First-principles data

Formula & Case & Method & Remark & Result \\
\hline
amorphous HfO2 with 6.7 OH per nm² & reaction Hf(NMe2)4 → HfC8H24N4(H)* (in which the surface's O-H bond parts, with what it took from the surface in brackets; Hf(NMe2)4 = tetrakis(dimethylamido)hafnium) at a full inhibitor layer of 1-octanethiol (bound by OctSH + OH* → C8H17S* + H2O; 4.2 per nm²), less one molecule per cell,, 1.19 nm² cell, gas at 10 Pa & transition-state theory on rev-vdW-DF2//r2SCAN+rVV10 & not checked against measurements; from a constrained structure, not a true saddle; one patch of a glass that a learned potential made; the top may be a constrained point on the way into the layer; with estimated vibrations & activation energy for reaction out of the adsorbed state from the Arrhenius equation at 250 °C 0.87 eV; lg(k/s⁻¹) for the reaction starting from the adsorbed state, 250 °C 1.5; log10 of the back-reaction rate constant in s⁻¹ at 250 °C 2.0; log10 of the forward turnover frequency in s⁻¹ at 250 °C, neglecting the reverse reaction -7.9 \\
bare Cu(111) & tetrakis(dimethylamido)hafnium adsorbed on a full inhibitor layer of butanoic acid (bound by nPrCOOH → C4H7O2* + ½ H2; 6.1 per nm²), less one molecule per cell,, 1.48 nm² cell & optB88-vdW//r2SCAN+rVV10 & not checked against measurements & molecular adsorption energy (negative if bound) -0.80 eV \\
disordered RuO2 layer on Ru(0001), with 3.8 OH per nm² (a model of ruthenium's native oxide) & reaction AlMe2(OiPr) → C5H12AlO* + H* (by C-H scission; AlMe2(OiPr) = isopropoxodimethylaluminium), 1.57 nm² cell & RPBE//r2SCAN+rVV10 & r2SCAN+rVV10 missed its lab check on barriers; a lower, reacted state exists; its electronic state is in doubt; one patch of a glass that a learned potential made; other bonds change too; the adsorbed molecule has a nearly broken bond; the reference surface relaxed to a lower form & barrier height measured from the adsorbed state 2.41 eV \\
clean (100) surface of TiN & reaction [C8H17O3P]H* + Ru(EtCp)2 → [C8H17O3P]Ru(EtCp)* + EtCpH (Ru(EtCp)2 = bis(ethylcyclopentadienyl)ruthenium) at a full inhibitor layer of octylphosphonic acid (bound by OctPO3H2 → PC8H18O3* + ½ H2; 5.0 per nm²), less one molecule per cell,, 1.78 nm² cell & r2SCAN+rVV10 & not checked against measurements; a lower path may exist; from a constrained structure, not a true saddle; its electronic state is in doubt & barrier height measured from the adsorbed state 7.70 eV \\